Within r2SCAN+rVV10, Pbcn W2C(010) on Cmc21 MoP2(010) is found to have a work of separation (WoS) of 3.19 J/m² and a minimum atom–atom distance between film and substrate of 2.33 angstrom.
Cmcm ZrGe2(010) on I-42d CaGeN2(001) was studied in r2SCAN+rVV10 (remark: this method failed a lab check: work of separation), where its work of separation (WoS) equals 2.47 J/m².
a L12 NbIr3 (100)/hexagonal MgTe (11-20) junction was studied in r2SCAN+rVV10 (remark: this method failed a lab check: work of separation), where its work of separation (WoS) equals 2.55 J/m².
Within r2SCAN+rVV10, a tetragonal BaTiO3 (100)/cubic Ba2MgWO6 (100) junction is found to have a work of separation (WoS) of 2.94 J/m², a minimum atom–atom distance between film and substrate of 1.85 angstrom and an interfacial dipole of 2.82 eV.
P61 In2Se3(10-10) on Fm-3m Li2S(111) was studied in r2SCAN+rVV10, where its work of separation (WoS) equals 0.386 J/m², its minimum atom–atom distance between film and substrate equals 2.51 angstrom and its interfacial dipole equals 2.00 eV.
Within r2SCAN+rVV10, I4/mmm Ba2SnO4(001) on F-43m NbFeSb(110), fit 2 is found to have a work of separation (WoS) of 1.18 J/m², a minimum atom–atom distance between film and substrate of 1.86 angstrom and an interfacial dipole of -3.57 eV.
Within r2SCAN+rVV10, an orthorhombic Ag3Sn (100)/hexagonal Ti2GaC (0001) junction is found to have a work of separation (WoS) of 3.62 J/m², a minimum atom–atom distance between film and substrate of 2.90 angstrom and a ΔΦ (Ag3Sn relative to Ti2GaC) of -0.317 eV.
R-3m MgCN2(01-12) on P63mc GaN(10-10) was studied in r2SCAN+rVV10, where its work of separation (WoS) equals 1.58 J/m², its minimum atom–atom distance between film and substrate equals 2.09 angstrom and its interfacial dipole equals -0.983 eV.